Computed values

We ran GGA-PBEsol on MgCd2Se2Te [Imm2] and found that its formation enthalpy is -0.68 eV/atom. When CsCo2P2 (cesium cobalt phosphide) [I4/mmm] (+0.8% uniaxial strain along [001]) is calculated with HSE, the mean density of states in a window of roughly ±0.2 eV centred on EF is 0.189 states/eV per atom, the energy relative to the unstrained structure is 0.310 meV atom⁻¹ and the stress along the uniaxial loading direction (positive for tension) is 0.641 GPa.